{"formula": "dissociation of adsorbed CHCHCHCH into adsorbed CHCHCHC and H on Ru(0001)", "xc": "harmonic transition-state theory on optB88-vdW//rev-vdW-DF2", "remark": "the same calculation in rev-vdW-DF2 missed its lab check on barriers", "log10 of the forward rate constant in s⁻¹ (200 °C)": 11.3, "log10 of the forward rate constant in s⁻¹ (300 °C)": 11.7, "log10 of the forward rate constant in s⁻¹ (400 °C)": 11.9, "log10 of the backward rate constant in s⁻¹ (300 °C, per site at unit coverages)": 8.0}
{"formula": "reaction cyclo[C(CH3)CH2CHCHCHCH]* → PhMe* + H* on Mo(110)", "xc": "harmonic transition-state theory on optB88-vdW//rev-vdW-DF2", "remark": "the same calculation in rev-vdW-DF2 missed its lab check on barriers", "log10 of the forward rate constant in s⁻¹ (200 °C)": 12.8, "log10 of the forward rate constant in s⁻¹ (300 °C)": 12.8, "log10 of the forward rate constant in s⁻¹ (400 °C)": 12.9, "log10 of the backward rate constant in s⁻¹ (300 °C, per site at unit coverages)": 3.8}